First-principles data

1. hafnium zirconium nitride (HfZr$_3$N$_4$) in P-1, C atom occupying a N lattice site (C$_{\mathrm{N}}$) (site 5 of 5), 1 in 16: PBEsol energy of substitution 1.7 eV
2. scandium aluminum nitride (Sc$_5$AlN$_6$) in C2/m, O atom occupying a N lattice site (O$_{\mathrm{N}}$) (next to 6 Sc), 1 in 12: SevenNet-0 (machine-learned potential) energy of substitution -3.1 eV
3. InGaAlP3 in P3m1, Sn substituting for In, 1 in 4: PBEsol+D3 (remark: doubtful: it includes the strain energy of another functional's geometry) energy of substitution 1.0 eV
4. Li3NbS4 in P-43m, Ag substituting for Li, 1 in 12: PBEsol energy of substitution 1.7 eV
5. rhombohedral indium gallium aluminum oxide InGaAl2O6 in R3, Mg replacing Al (site 2 of 2), substituted fraction x = 1/8: MACE-MPA-0+D3(BJ) (machine-learned potential) energy of substitution 2.0 eV
6. barium strontium oxide (BaSrO$_2$) in P4/mmm, Y atom occupying a Ba lattice site (Y$_{\mathrm{Ba}}$), 1 in 8: PBE energy of substitution -1.2 eV
7. In2AlAs3 in Cm, Pb substituting for Al, 1 in 5: PBEsol (remark: doubtful) energy of substitution 1.5 eV
8. CeCo2Si2 in I4/mmm, La substituting for Ce, 1 in 5: PBEsol energy of substitution 0.2 eV
9. B3C6PN2 in P1, S substituting for N (site 2 of 2), 1 in 8: SevenNet-l3i5 (machine-learned potential) energy of substitution 2.1 eV
10. GeSi$_7$ in P3m1, Bi atom occupying a Ge lattice site (Bi$_{\mathrm{Ge}}$), 1 in 4: SevenNet-0 (machine-learned potential) energy of substitution 1.1 eV
11. potassium iodide in Immm, S atom occupying an I lattice site (S$_{\mathrm{I}}$), under -2.25% of biaxial strain in the (110) plane, 1 in 16: SevenNet-l3i5 (machine-learned potential) energy of substitution 1.8 eV
12. indium gallium arsenide (In$_3$GaAs$_4$) in R3m, Al atom occupying a Ga lattice site (Al$_{\mathrm{Ga}}$), 1 in 4: PET-OMat-S (machine-learned potential) energy of substitution -0.3 eV
13. A15 Nb$_3$Au, Cu atom occupying an Au lattice site (Cu$_{\mathrm{Au}}$), 1 in 8: PBE energy of substitution 0.6 eV
14. TiSi in Cmmm, Zr substituting for Ti, 1 in 16: PET-OMAD-S (machine-learned potential) energy of substitution 0.2 eV
15. tetragonal HfNbO4 in P-4m2, Sb_Nb, substituted fraction x = 1/4: MACE-MPA-0 (machine-learned potential) energy of substitution 1.6 eV
16. hafnium zirconium tantalum selenide (HfZrTaSe$_6$), Bi atom occupying a Se lattice site (Bi$_{\mathrm{Se}}$) (next to 2 Ta and 1 Zr) in a sheet, 1 in 18: PW91 (remark: doubtful: it includes the strain energy of another functional's geometry) energy of substitution 2.2 eV
17. LiBiCl6 in R-3, Na substituting for Li, 1 in 4: PBE energy of substitution -0.1 eV
18. titanium vanadium silicide (Ti$_3$VSi$_8$) in C222, Hf atom occupying a Ti lattice site (Hf$_{\mathrm{Ti}}$) (site 2 of 2), 1 in 6: optB88-vdW (remark: doubtful: it includes the strain energy of another functional's geometry) energy of substitution 0.2 eV
19. SnGe$_2$SeTe$_2$ in P3m1, Cl atom occupying a Te lattice site (Cl$_{\mathrm{Te}}$) (3-fold site), 1 in 8: PBE energy of substitution 0.1 eV
20. antiperovskite Sr$_3$PbO, F atom occupying an O lattice site (F$_{\mathrm{O}}$), 1 in 7: SevenNet-0+D3(BJ) (machine-learned potential) energy of substitution 0.2 eV
21. HfZrSe$_3$S$_3$ in Pm, As atom occupying a S lattice site (As$_{\mathrm{S}}$) (site 3 of 3), 1 in 12: PBE+D3(BJ) (remark: doubtful) energy of substitution 2.4 eV
22. Li$_6$Cl$_5$Br in P2/m, Te atom occupying a Cl lattice site (Te$_{\mathrm{Cl}}$) (site 2 of 3), 1 in 10: SevenNet-l3i5+D3(BJ) (machine-learned potential) energy of substitution 4.1 eV
23. MoWS4 in P-6m2, Al substituting for W, under +1.6% of biaxial strain in the (0001) plane, 1 in 4: rev-vdW-DF2 energy of substitution 2.7 eV
24. CdZn5S6 in P3m1, Cl substituting for S (site 1 of 6), 1 in 18: PBEsol (remark: doubtful) energy of substitution 1.4 eV
25. Ga$_3$PAs$_2$ in P3m1, Ge atom occupying a P lattice site (Ge$_{\mathrm{P}}$), under +0.5% of biaxial strain in the (0001) plane ({111} on the underlying cubic axes), 1 in 4: LDA (remark: doubtful: it includes the strain energy of another functional's geometry) energy of substitution 1.2 eV
26. MoNbS$_2$Se$_2$ in P-6m2, Cl atom occupying a Se lattice site (Cl$_{\mathrm{Se}}$), 1 in 8: PBE (remark: doubtful: it includes the strain energy of another functional's geometry) energy of substitution -1.1 eV
27. germanium selenide, Sb atom occupying a Ge lattice site (Sb$_{\mathrm{Ge}}$) in a sheet, 1 in 16: r2SCAN+rVV10 (remark: doubtful: it includes the strain energy of another functional's geometry) energy of substitution 0.9 eV
28. ZrSeTe in P-3m1, As atom occupying a Se lattice site (As$_{\mathrm{Se}}$), 1 in 8: MACE-MPA-0 (machine-learned potential) (remark: doubtful: it includes the strain energy of another functional's geometry) energy of substitution 1.7 eV
29. sodium lithium tantalum oxide (NaLiTa$_2$O$_6$) in R3, W atom occupying a Ta lattice site (W$_{\mathrm{Ta}}$) (site 2 of 2), 1 in 8: PBEsol energy of substitution 3.2 eV
30. C15 MgCu$_2$, Ni atom occupying a Cu lattice site (Ni$_{\mathrm{Cu}}$), 1 in 16: SevenNet-l3i5 (machine-learned potential) energy of substitution -0.2 eV
31. Nb8N5 in Cmmm, Sb substituting for Nb (4-fold site), 1 in 16: PBE energy of substitution 4.4 eV
32. GeBi$_2$Sb$_2$Te$_7$ in P3m1, Sn atom occupying a Sb lattice site (Sn$_{\mathrm{Sb}}$) (site 2 of 2), 1 in 6: vdW-DF2 (remark: doubtful: it includes the strain energy of another functional's geometry) energy of substitution -0.1 eV